Simulation summary

1. As₂O₂₉Th₁₆ [I4̄2m], thorium-site scandium: the study of a defect (r2SCAN, against HSE06's band edges, with one trapped carrier's self-interaction removed) E_f(defect) at EF = (EV + EC)/2 for the most favorable chemical potentials -0.41 eV
2. K3Nb3O6(BO3)2 [P31m], (0001) surface: r2SCAN+rVV10 surface energy σ 0.78 J m⁻²
3. Br₆Li₃Lu [C2]: r2SCAN+rVV10 crystallographic density Dx 4.47 g/cc, E_compound − E_competing phases 1 meV per atom, cohesion energy 3.70 eV/atom
4. Si: silicon with 1 B, 1 P and 1 H added, and 1 Si removed, in charge state +1, structure c363ad: PBEsol relative energy (starting structure = 0) -1.00 eV
5. CuN₂P [R3̄m]: r2SCAN E_f -0.12 eV/atom
6. GaHfSb [I4/mmm]: r2SCAN crystallographic density Dx 9.81 g/cc, cohesion energy 4.32 eV/atom, density of states at the Fermi level 0.64 per eV per atom
7. Al₄La [I4/mmm]: r2SCAN E_f -0.38 eV/atom [experimental value: Al4La (β'): formation enthalpy -176 kJ/mol]
8. YIrGe2 [Immm], (001) surface: RPBE Ead of C using RPBE 2.24 eV